First-principles data

Calculations on an O atom (bonded to 2 In and 1 Ga; 3.33 Å from the defect) at an O vacancy (charge +2; the missing O was bonded to 3 In and 1 Ga; nearest metals Ga at 2.3 Å, In at 2.6 Å, In at 2.6 Å, In at 2.6 Å and Zn at 2.7 Å) in amorphous multicomponent oxide with In, Ga and Zn cations in a mole ratio of 4:1:1 with r2SCAN (remark: not checked against measurements; a learned potential made the glass; without the cell's charged background, about 0.2 eV higher per unit of positive charge; with the core hole its sign may differ) yield an initial-state O 1s core-level binding energy shift relative to the O average in the defect-free film of -0.53 eV and a ΔE_B(O 1s, initial state) with respect to the same site in the defect-free cell of 0.37 eV.